First-principles data

1. GaBiTe2 (gallium bismuth telluride) [R-3m], (10-10)-oriented surface, 7.6 Å film: LDA computed smallest direct gap 0.449 eV
2. FePSe [P2_1/c], neutral phosphorus monovacancy, 48-atom cell: r2SCAN+rVV10 net spin moment of the cell 5 μB, largest spin moment on one atom 2.181 μB
3. Sc4C2SbP [P-6m2], bismuth incorporated on the antimony sublattice, 1 in 4: r2SCAN lattice constant a 3.427 Å, lattice constant c 13.45 Å, mean distance from the doped site to its 12 nearest neighbours 3.309 Å, change in volume per atom 0.699 %
4. Hf2NiAl3 [P63/mmc], neutral Al-on-Ni antisite, 36-atom cell: LDA density of states within about 0.4 eV of the Fermi level 0.773 states/eV per atom
5. Nb4W2Mo3 [P-3m1], Zr substituting for Nb (14-fold site), 1 in 16: BLYP (remark: doubtful: the average over energy may be far from the value at the Fermi level itself, and can even change the other way) density of states within about 0.4 eV of the Fermi level 0.604 states/eV per atom
6. YMnFeGe2 (yttrium manganese iron germanide) [I-4m2]: HSE06 computed band gap 0.00 eV
7. InGa5Se5S [Cm], sheet, 1 layer: LDA (remark: doubtful) hole mass (harmonic mean over directions) 2.975 m_e
8. GeO2 [Pnma], (100)-oriented surface, 7.2 Å film: HSE06 electron affinity 3.56 eV